orthorhombic Cs₃FrBr₄ [#65], biaxially strained by -2.25% in the (010) plane by GGA-PBEsol → calculated smallest direct gap 4.226 eV
Ga3Al2As4Sb [R3m] by HISS → calculated smallest direct gap 0.941 eV